First-principles data

formula & symmetry & case & theory & remark & highest zone-center phonon [cm⁻¹] \\
\hline
monoclinic Ag$_{5}$LaBa$_{2}$Se$_{6}$ & C2/m & - & MACE-MPA-0 (machine-learned potential) & without LO-TO splitting & 216 \\
WTe2 & - & sheet, +1.6% biaxial strain in its plane & PBE & without LO-TO splitting & 237 \\